Be2CdTe3 in I4/mmm | GGA-PBEsol | electronic density of states near the Fermi level (within about 0.2 eV): 0.350 states/eV per atom
GeS₂Sc₂Te₂ in Pmm2, at 0.5 GPa | GAM (remark: doubtful) | electronic density of states near the Fermi level (within about 0.4 eV): 0.135 states/eV per atom
Al₄As₅In₂P in P3m1, on the lattice of Ga2Al4As5P | GGA-PBEsol | C33: 166.8 GPa | C44: 25.47 GPa | ν_VRH: 0.343 | longitudinal sound speed in the polycrystalline material: 5.427 km/s | aggregate shear-wave velocity V_S: 2.651 km/s | Debye temperature from elastic constants: 314.5 K
CaFeO₆Si₂ hedenbergite, spins ferromagnetic | r²SCAN | net magnetic moment μ: 0.4 μB/atom
InGa2Al2P5 in C222 | HSE | density ρ: 3.600 g/cm³ | average nearest-neighbour interatomic distance: 2.385 Å | length of lattice vector a: 5.548 Å | unit-cell edge length b: 27.76 Å | lattice parameter c: 5.548 Å
CeCoGeH in P4/nmm | r2SCAN-L (remark: doubtful: the average over energy may be far from the value at the Fermi level itself, and can even change the other way) | electronic density of states near the Fermi level (within about 0.2 eV): 1.157 states/eV per atom
Fe₇Ni in Pmmm, -0.75% biaxial strain in the (001) plane | DFT-LDA | net magnetic moment μ: 2.2 μB/atom
AuF₆Ta in P4₂/mcm | r2SCAN0+SOC | theoretical minimum direct band gap: 4.261 eV
C₅Ge₇Si₄ in Pm | r²SCAN | formation energy per atom: 0.6 eV/atom
germanium tetrahydride in P2₁2₁2₁ | GW (G0W0@HSE06) | theoretical minimum direct band gap: 9.453 eV | median optical transition energy: 12.09 eV
KAsO3 in Immm | MACE-MPA-0 (machine-learned potential) (remark: without LO-TO splitting) | highest-frequency Γ mode without LO–TO splitting: 926 cm-1
Sn4SSeTe2 in C2/m | SevenNet-0 (machine-learned potential) (remark: without LO-TO splitting) | highest-frequency Γ mode without LO–TO splitting: 144 cm-1